VASP (PBE-TS) gives ATS-BPO4 (325 K, 3.5 bar) (10% CF4/N2 feed, P_des = 0.02 bar) a working capacity Δq of 0.412 mmol/g.